Simulation summary

Ruddlesden-Popper Ba4Sn3O10, stress-free, space group I4/mmm, the ideal Ruddlesden-Popper cell's axes a ≤ b by PBEsol on r2SCAN+rVV10 geometries (remark: this method missed its lab check) -> optical permittivity along a 4.66, optical permittivity along b 4.66, optical permittivity along c 4.69
rutile TiO2 with 2 In for Ti and 2 F for O in 8 formula units, lowest arrangement found, stress-free, space group Amm2, the ideal rutile cell's axes a ≤ b by PBEsol on r2SCAN+rVV10 geometries (remark: this method missed its lab check) -> optical permittivity along a 5.89, optical permittivity along b 5.89, optical permittivity along c 6.27
RP-structured Ba4Zr3O10, stress-free, space group Cmce, the ideal Ruddlesden-Popper cell's axes a ≤ b by LDA (remark: the same calculation in PBEsol on the r2SCAN+rVV10 structure missed its lab check; its symmetry isn't settled; one mode may be slightly unstable) -> optical permittivity along a 4.74, optical permittivity along b 4.74, optical permittivity along c 4.77
SrHfO3 (perovskite, 8 f.u. cell, 1 Si in place of Hf), stress-free R-3 crystal, a ≤ b ≤ c along the pseudocubic cell edges by GGA-PBEsol (remark: the same calculation in PBEsol on the r2SCAN+rVV10 structure missed its lab check) -> optical permittivity along a 4.42, optical permittivity along b 4.42, optical permittivity along c 4.42
TiO2 (rutile), (101) film at -2% biaxial strain, space group P21/c, the ideal rutile cell's axes by GGA-PBEsol (remark: the same calculation in PBEsol on the r2SCAN+rVV10 structure missed its lab check) -> optical permittivity along a 7.53, optical permittivity along b 7.44, optical permittivity along c 8.74
perovskite SrHfO3 with 1 Ga for Hf and 1 Nb for Hf in 8 formula units, lowest arrangement found, stress-free, space group P-1, pseudocubic axes a ≤ b ≤ c by LDA (remark: the same calculation in PBEsol on the r2SCAN+rVV10 structure missed its lab check) -> optical permittivity along a 4.58, optical permittivity along b 4.59, optical permittivity along c 4.57
perovskite BaTiO3 with 5 Sn for Ti in 8 formula units, one quasi-random cell, stress-free, space group Amm2, pseudocubic axes a ≤ b ≤ c by GGA-PBEsol (remark: the same calculation in PBEsol on the r2SCAN+rVV10 structure missed its lab check) -> optical permittivity along a 5.15, optical permittivity along b 5.03, optical permittivity along c 5.03
RP-structured Sr3Ti2O7, (001) film clamped to the lattice of SrMoO3, space group Cmc21, the ideal Ruddlesden-Popper cell's axes a ≤ b by GGA-PBEsol (remark: the same calculation in PBEsol on the r2SCAN+rVV10 structure missed its lab check; functionals give different space groups) -> optical permittivity along a 5.34, optical permittivity along b 5.34, optical permittivity along c 5.24